compound & space group & case & theory & remark & result \\
\hline
zinc-blende CdTe & F-43m & Ga on Cd's site & r²SCAN+rVV10 with HSE06 band edges & a further charge may be stable; this method missed its lab check & highest stable charge 1 e; lowest stable charge 0.00 e \\
bare Rh(111) & - & reaction BH3 → BH2* + H* (dissociative adsorption), 0.99 nm² cell & rev-vdW-DF2//r²SCAN+rVV10 & not checked against measurements; its electronic state is in doubt; r2SCAN+rVV10's magnetism here may be an artefact & adsorption energy before reaction (negative if bound) -2.63 eV \\
cubic yttrium sesquioxide & - & germanium replacing yttrium, on the Y site with 6 O neighbours at a mean 2.28 Å, net spin 0 μB at charge +1 and 1 μB at charge 0 & HISS & one charge is never the lowest (negative U); one vibration describes it poorly; from an extrapolated curve; such values missed their lab check & Huang Rhys factor (charge 0, from the geometry of charge +1) 69 \\
ordered Ga0.25Al0.75P & P-43m & germanium replacing aluminum, an ordered alloy, with the pure elements as reservoirs & r²SCAN with HSE06 band edges & not checked against measurements & formation energy with Fermi level in mid gap 1.43 eV; most stable charge with Fermi level in mid gap 1 e \\
α-cristobalite SiO2(101) surface with 4.9 single silanol groups per nm² & - & gain peak (mostly the O-H stretch of hydrogen-bonded OH bonded to Si) in the infrared difference spectrum (after less before, reacting groups only, field normal to the surface, 20 cm-1 line width) of the step O-Hf(OMe)3* → O-HfH(OMe)2* + H2C=O (earlier: Hf(OMe)4 monomer binds at O-H and loses OMe as MeOH), 1.6 nm² cell & r²SCAN+rVV10 & such values missed their lab check in r2SCAN+rVV10; the product may have lower forms & harmonic wavenumber 3264 cm-1 \\
hydroxylated monoclinic HfO2(-111), with 2.3 terminal OH and 2.3 bridging OH per nm² & - & band of the Hf-O stretch of OH bonded to Hf (mixed with the motion of the slab's own bonds; torsion of OH bonded to Hf; one mode per cell) at the reacting site before the step O-H* + ZrCl4 → O-ZrCl3* + HCl, 1.3 nm² cell & r²SCAN+rVV10 & - & mean length of the stretching bonds 2.037 Å; Cartesian force constant between the bond's two atoms (along the bond) 12.6 eV/Å² \\
baddeleyite (zirconium(IV) oxide) & - & scandium replacing zirconium complexed with carbon replacing oxygen, charge 0, spin 1/2, on the O site with 3 Zr at a mean 2.09 Å, about C1 symmetry, nucleus: O with 1 C at 1.41 Å, 1 Sc at 2.12 Å and 2 Zr at 2.14 to 2.76 Å, 1.41 Å from the atom with the most spin & PBEsol on HSE06 geometries & this charge is never the stable one & isotropic ¹⁷O hyperfine coupling a -2.61 MHz; axial ¹⁷O hyperfine coupling b (A∥ = a + 2b) -16.0 MHz; quadrupole coupling eQVzz/h of ¹⁷O -7.03 MHz; net spin on the atom (in its Voronoi cell) 0.102 electrons \\
amorphous In-Ga mixed oxide with a molar In-to-Ga ratio of 1:5 & - & nearest metal to an H on metal at an O vacancy holding one H (charge +1) & HSE06 on r²SCAN geometries & such values missed their lab check; a learned potential made the glass; some sites aren't minima in HSE06; some sites include a lasting rearrangement of the glass & size of the quadrupole coupling C_Q of ⁷¹Ga (mean over 24 sites where that is Ga) 19.6 MHz; size of the quadrupole coupling C_Q of ⁷¹Ga (lowest of 24 sites where that is Ga) 7.3 MHz; size of the quadrupole coupling C_Q of ⁷¹Ga (highest of 24 sites where that is Ga) 37.3 MHz; scatter (1σ) of the size of the quadrupole coupling C_Q of ⁷¹Ga (over 24 sites where that is Ga) 7.5 MHz; size of the quadrupole coupling C_Q of ⁷¹Ga (mean over the 16 sites where it's bonded to 3 O and 1 H) 20.5 MHz; size of the quadrupole coupling C_Q of ⁷¹Ga (mean over the 8 sites where it's bonded to 4 O and 1 H) 17.7 MHz \\
reaction Ru(tmm)(CO)3* → Ru(CH2C(CH)CH2)(CO)3* + H* on Al/Ru-terminated RuAl(110) & - & tmm: trimethylenemethane & harmonic transition-state theory on rev-vdW-DF2 & this method missed its lab check on barriers; a ligand is bound by another atom than usual & log10 of the backward rate constant in s⁻¹ (300 °C, per site at unit coverages) -2.1 \\
amorphous In-Ga mixed oxide with a molar In-to-Ga ratio of 1:1 & - & H atom (neighbours In at 1.73 Å (which has 4 O); nearest O at 2.60 and 2.72 Å) at an O vacancy holding two H (charge 0; as two H on metals; the missing O was bonded to 2 In and 1 Ga; nearest metals Ga at 1.7 Å, In at 2.2 Å, In at 2.2 Å, In at 3.6 Å and Ga at 3.7 Å) & LAK on r²SCAN geometries & such values missed their lab check, which had only other elements; a learned potential made the glass & quadrupole coupling C_Q of ²H 0.062 MHz; field-gradient asymmetry η 0.15 \\
reaction Ir(MeCp)(chd)* → Ir(chd)* + (MeCp)* on Ir(211) precovered with 7.7 CO per nm² & - & 1.82 nm² cell, chd: 1,3-cyclohexadiene & harmonic transition-state theory on RPBE//rev-vdW-DF2 & any barrier to entering the layer is left out; may be too fast, as any rise to the separated fragments isn't counted & log10 of the reaction probability per collision from the gas (300 °C, if the layer doesn't block it) -40.5 \\
polar orthorhombic HfO2(001) thin film (space group Pca2_1) with silicon-terminated CoSi2(001) top and bottom electrodes shorted together & - & 8 cation planes thick, fluorite-type CoSi2 strained to fit the film, abrupt single-domain model, polarization counted from cubic fluorite & PBEsol with a finer k-mesh on r²SCAN+rVV10 geometries & the same calculation in r2SCAN+rVV10 missed its lab check; the electrode is strained by up to 5.6%; includes any change in the interface's bonding & change in the electron barrier on polarization switching (pointing away from the electrode minus toward it) -0.01 eV \\
otherwise H-covered Si(111) & - & reaction I* + H* → HI(g) (recombinative desorption) at two neighbouring top atoms (Ge-I and Ge-H), 1.15 nm² cell & HSE06-D3(BJ)//r²SCAN+rVV10 & r2SCAN+rVV10 missed its lab check on barriers; no saddle was found & activation barrier 2.95 eV \\
barium difluoride (BaF2) & Fm-3m & fluorite-type structure, in shear on (111) along [11-2], other stresses relaxed & r2SCAN & past the peak, where the crystal may have given way; past the first instability in r2SCAN & strain normal to the plane (at 35.9% shear strain) 11.6 % \\
gaseous SnMe3(NHtBu) & - & name: (tert-butylamido)trimethyltin & binary-encounter-Bethe (BEB) theory on Hartree-Fock orbitals with an ωB97M-V threshold & this method missed its lab check & peak total electron-impact ionization cross section 25.7 Å² \\
a-InGaZnO (In:Ga:Zn = 2:1:3) & - & In atom (neighbours O at 2.18, 2.20, 2.21, 2.23 and 2.33 Å; H at 1.89 Å; nearest metal Zn at 2.99 Å; 1.89 Å from the defect) at an O vacancy holding one H (charge +1; as H on metal; the missing O was bonded to 3 In; nearest metals In at 2.1 Å, In at 2.2 Å, In at 2.6 Å, Ga at 2.7 Å and Ga at 3.2 Å) & r2SCAN & not checked against measurements; a learned potential made the glass; without the cell's charged background, about 0.2 eV higher per unit of positive charge; with the core hole its sign may differ & initial-state In 1s binding-energy shift (relative to its element's mean in the defect-free film) 0.49 eV; initial-state In 1s binding-energy shift (relative to the same atom without the defect) 0.34 eV \\
the reactant complex of the gas-phase ligand exchange Ta((CH3)3CN)(N(CH3)2)3 + Al(CH3)2Cl → Ta((CH3)3CN)(N(CH3)2)2Cl + Al(N(CH3)2)(CH3)2 & - & singlet & PBE0-D3(BJ)//ωB97X-D3(BJ) & not checked against measurements & enthalpy at 298 K relative to the separated reactants -150.2 kJ/mol \\
clean Ge(100)-p(2×2) with buckled dimers & - & C atom (bonded to H, N and 2 C; one of 2 alike) of intact adsorbed SiH3(NiPr2), coverage 0.78 per nm² & r²SCAN ΔSCF on r²SCAN+rVV10 geometries & not checked against measurements & core-level C 1s binding-energy shift (relative to C bonded to H, N and 2 C in gaseous SiH3(NiPr2)) -0.34 eV; initial-state part of the C 1s shift (relative to C bonded to H, N and 2 C in gaseous SiH3(NiPr2)) 0.99 eV; final-state (screening) part of the C 1s shift (relative to C bonded to H, N and 2 C in gaseous SiH3(NiPr2)) -1.33 eV \\
Ga vacancy with added 2 H near the interface of amorphous Al2O3 on amorphous InGaZnO4 & - & 2.2 Å into the amorphous InGaZnO4 from interface 1 & TASK & one site in one model; shallow levels aren't counted; the passivant doesn't stay bonded at the defect; includes a wider rearrangement of the stack & stable charge with the Fermi level at the VBM of amorphous InGaZnO4 3 e; stable charge with the Fermi level at the CBM of amorphous InGaZnO4 -1 e \\
platinum (Pt) & Fm-3m & freestanding 0.68-nm-thick (111)-oriented thin film, 3 atomic layers, with 7.5 O atoms/nm² adsorbed in an ordered layer on the top face & r²SCAN on rescaled PBEsol geometries & this method missed its lab check on elements' work functions & work function (mean of the top and bottom faces) 6.02 eV \\
amorphous In-Ga mixed oxide with a molar In-to-Ga ratio of 2:1 & - & O atom (neighbours In at 2.03 Å (which has 4 O), In at 2.04 Å (4 O), In at 2.12 Å (6 O); 1.82 Å from the defect) at an O vacancy (charge +2; the missing O was bonded to 3 In and 1 Ga; nearest metals In at 2.3 Å, Ga at 2.4 Å, In at 2.5 Å, In at 3.2 Å and Ga at 3.5 Å), 1 eV broadening, energy scale calibrated to ZnO's measured peak & LAK with a full core hole on r²SCAN geometries & such values missed their lab check; a learned potential made the glass & onset of the O K-edge absorption (where the cross-section reaches 0.25 Mb) 531.58 eV; centroid of the O K-edge absorption (over 528 to 548 eV) 538.33 eV; peak energy of the O K-edge absorption (1st of 2 peaks) 533.0 eV; peak energy of the O K-edge absorption (2nd of 2 peaks) 537.5 eV \\
clean AlN(10-10) surface & - & surface Al atom (bonded to 3 N, and to F of the adsorbate; 0.1 Å above the adsorbate-free surface's top heavy atom) beside reacted hexafluoroacetylacetone (enol) (split into C5H2F5O2 (on Al and N) and F (on Al)), coverage 1.08 per nm² & r²SCAN+rVV10 & other products may be lower & shortest bond length Al-N 1.82 Å; longest bond length Al-N 1.94 Å; bond length Al-F (to the adsorbate) 1.68 Å \\
beta-gallium sesquioxide & C2/m & lithium replacing gallium complexed with beryllium replacing gallium, charge 0, spin 1/2, on the Ga site with 4 O at a mean 1.84 Å and the Ga site with 4 O at a mean 1.84 Å, about C1 symmetry & HSE06 & - & net spin on all the Be atoms 0.00 electrons; net spin on all the Ga atoms -0.02 electrons; net spin on all the Li atoms 0.00 electrons; net spin on all the O atoms 1.02 electrons \\
added fluorine atom in amorphous Hf41Si11N48 & - & in one cell, at the highest saddle of the easiest endless path, with nearby atoms Hf 2.12, Hf 2.12, Hf 2.20, N 2.40 Å away, without zero-point energy & PBEsol on rescaled r²SCAN geometries & not checked against measurements; for H in metallic glasses such barriers are mostly above the measured ones; a learned potential made the glass & activation energy of permeation (per atom, from F2 gas) -2.55 eV \\
aqueous-phase hydrolysis of the Si–C linkage in Si(OH)2F-CH3, a cluster mimicking a low-dielectric-constant organosilicate, with the assistance of NH3 & - & 3 further explicit waters, etchant at 1 mol/L, associative path & ωB97M-V/C-PCM//B3LYP-D4 & this method missed its lab check; the change with temperature is unreliable & log10 of the Eyring rate per bond in s⁻¹ (80 °C, 1 mol/L of etchant) -11.7 \\
SiMe2(NMe2)2 adsorbed on bare Pd(111) & - & coverage 0.95 per nm², intact & vdW-DF2 & the same calculation in r2SCAN+rVV10 missed its lab check & adsorption energy (negative if bound) -1.00 eV \\
hydroxylated α-Al2O3(0001), with 15.3 bridging OH per nm² & - & band of the symmetric C-H stretch of CH2 bonded to C and Si (one mode per cell) at the reacting site after the step O-H* + Si(nPr)Cl3 → O-Si(nPr)Cl2* + HCl, 1.4 nm² cell & PBEsol & the product may have lower forms & mean length of the stretching bonds 1.106 Å \\
ZrSiO4 & I41/amd & vacancy of Zr next to interstitial H, charge -3, atom: O with 1 H at 0.98 Å, 1 Si at 1.64 Å and 1 Zr at 2.27 Å, 1.0 Å from the defect & r2SCAN & - & Bader charge of O (ground state) -1.50 e; change in the Bader charge of O (from the perfect crystal) -0.02 e \\
the reaction Cu(CH3C(O)CHC(CH2)O)(acac)* → Cu(acac)* + CH3C(O)CHC(CH2)O* on Al/Cu-terminated θ-CuAl2(101) & - & acac: acetylacetonate & rev-vdW-DF2 & this method missed its lab check; the saddle has no imaginary mode on a rigid slab; further bonds break past the saddle & activation barrier from the adsorbed reactant 0.00 eV \\
amorphous In-Zn mixed oxide with a molar In-to-Zn ratio of 1:1 & - & In atom (bonded to 6 O; 3.52 Å from the defect) at interstitial H (charge -1; as H on metal; nearest metals Zn at 1.7 Å, Zn at 1.7 Å, Zn at 2.1 Å, In at 3.4 Å and Zn at 3.5 Å) & r2SCAN & not checked against measurements; a learned potential made the glass; usually not the lowest form at this charge; includes a lasting rearrangement of the glass; without the cell's charged background, about 0.2 eV higher per unit of positive charge; with the core hole its sign may differ & initial-state In 1s binding-energy shift (relative to its element's mean in the defect-free film) 0.10 eV; initial-state In 1s binding-energy shift (relative to the same atom without the defect) 0.20 eV \\
TS for inward diffusion of N into FM Ni(111) & - & the most weakly bound atom of an adsorbed layer of 4.2 N atoms/nm² (2 per cell), with the others left on the surface, between its most stable site up to 2.15 Å deep and that 2.15 to 4.3 Å deep & rev-vdW-DF2 & - & vibrational frequency of N in the fixed host (lower of two modes across the path) 776 cm⁻¹; vibrational frequency of N in the fixed host (higher of two modes across the path) 793 cm⁻¹ \\
ordered Mg0.5Zn0.5O & Pmc21 & hydrogen replacing oxygen, an ordered alloy, on the 2a site with 2 Mg + 2 Zn neighbours at a mean 1.98 Å & r²SCAN with HSE06 band edges & this method missed its lab check & highest stable charge 1 e; lowest stable charge 0.00 e \\